First-principles data

orthorhombic K2Mg3P4Sn (space group C222, orthorhombic) was studied in PET-OMat-S (machine-learned potential), where its lowest optical phonon at the zone centre (negative if imaginary) equals 43.19 cm⁻¹, its mean lattice thermal conductivity at 300 K equals 0.969 W/(m K) and its mean lattice thermal conductivity at 300 K with a single isotope of each element equals 0.980 W/(m K).
Within r²SCAN, monoclinic BaS8Sn2Sr3 (space group C2, monoclinic) is found to have a formation energy of -1.66 eV/atom.